Calculated properties

[a dielectric-dependent hybrid+SOC] interface of BaHfxTi1−xO3 (x = 0.25) with Ba0.5Pb0.5Zr0.75Ge0.25O3, (001) orientation, at the in-plane lattice constant of BaHf0.25Ti0.75O3: VBO (BaHf0.25Ti0.75O3 relative to Ba0.5Pb0.5Zr0.75Ge0.25O3) = -0.701 eV, computed bandgap of BaHf0.25Ti0.75O3 = 3.42 eV, computed bandgap of Ba0.5Pb0.5Zr0.75Ge0.25O3 = 4.30 eV
[a dielectric-dependent hybrid+SOC] interface of BiGaO3 with NaSbO3, (001) orientation, at the in-plane lattice constant of NdGaO3: VBO (BiGaO3 relative to NaSbO3) = 1.81 eV, computed bandgap of BiGaO3 = 3.33 eV, computed bandgap of NaSbO3 = 3.60 eV